Calculated properties

[DFT (PBEsol)] MoS2, P substituting for S in a sheet, 7.14% P: electron affinity = 5.9 eV